Ag1 As1 Mo1 O6 (011) [No. 19]
functional: r2SCAN
surface energy γ: 0.37 J/m²

Cu1 Hg2 In1 Se4 (110) [No. 121]
functional: r2SCAN+rVV10
surface energy γ: 0.43 J/m²

Nb3 S2 (001) [No. 139]
functional: LDA
surface energy γ: 0.21 J/m²

CaCu2V2O8 [P21/c], (111) surface
functional: r2SCAN
surface energy γ: 0.64 J/m²

Ca2 Fe1 O6 Sb1 (111) [No. 14]
functional: r2SCAN+U
surface energy γ: 1.39 J/m²

La3Sn [Pm-3m], (221) surface
functional: r2SCAN
surface energy γ: 0.81 J/m²

Cl4 Er1 Na1 (11-1) [No. 13]
functional: r2SCAN
surface energy γ: 0.22 J/m²

B2 Ru5 Si1 Zr2 (100) [No. 127]
functional: r2SCAN
surface energy γ: 2.77 J/m²

Cu1 Rb1 Te2 (011) [No. 14]
functional: r2SCAN+rVV10
surface energy γ: 0.28 J/m²

La1 O2 Rb1 (10-17) [No. 166]
functional: r2SCAN
surface energy γ: 0.53 J/m²

F6 Hf1 K2 (111) [No. 15]
functional: r2SCAN+rVV10
surface energy γ: 0.42 J/m²

CdZn7O8 [Cm], (010) surface
functional: r2SCAN
surface energy γ: 1.39 J/m²

Ca1 Sn3 (111) [No. 221]
functional: r2SCAN
surface energy γ: 0.48 J/m²

Hf1 Zr3 (20-21) [No. 194]
functional: r2SCAN
surface energy γ: 1.79 J/m²

SrGa5 [P6/mmm], (11-22) surface
functional: r2SCAN+rVV10
surface energy γ: 0.70 J/m²

Hf3 In1 N2 (10-10) [No. 194]
functional: LDA
surface energy γ: 1.90 J/m²

O7 Ra3 Ti2 (010) [No. 42]
functional: r2SCAN
surface energy γ: 0.32 J/m²

C1b MnAuSn (331)
functional: r2SCAN
surface energy γ: 1.01 J/m²

Bi1 La3 O6 (100) [No. 15]
functional: r2SCAN
surface energy γ: 0.50 J/m²

Pt3 Sb4 Sn2 (001) [No. 6]
functional: r2SCAN
surface energy γ: 0.90 J/m²

In1 Pb3 Zr5 (10-10) [No. 193]
functional: r2SCAN
surface energy γ: 1.24 J/m²

Ga1 Hf4 N2 (023) [No. 63]
functional: r2SCAN
surface energy γ: 2.02 J/m²

Pt1 Se3 Y4 (105) [No. 139]
functional: r2SCAN+rVV10
surface energy γ: 1.07 J/m²

LaRh5Si2 [Immm], (121) surface
functional: r2SCAN
surface energy γ: 1.72 J/m²

orthorhombic SrSnO3 [Pnma], (101) surface
functional: r2SCAN
surface energy γ: 1.34 J/m²

B1 Ca1 N1 Ni1 (001) [No. 129], spin-paired calculation
functional: r2SCAN
surface energy γ: 0.78 J/m²

N3 V32 (10-2) [No. 10]
functional: r2SCAN
surface energy γ: 2.59 J/m²

Ge8 Hf1 Mg16 P32 Sn7 (121) [No. 82]
functional: r2SCAN
remark: may be polar
surface energy γ: 0.91 J/m²

G-phase Ti6Ni16Ge7 (331), spin-paired calculation
functional: r2SCAN
surface energy γ: 2.07 J/m²

Ca1 Hg7 S16 Zn8 (13-4) [No. 1]
functional: r2SCAN
surface energy γ: 0.31 J/m²

BaWO3 [Pm-3m], (100) surface
functional: r2SCAN+rVV10
surface energy γ: 1.55 J/m²

Ag1 Cu1 Hg1 Se4 Sn1 (123) [No. 82]
functional: r2SCAN
surface energy γ: 0.39 J/m²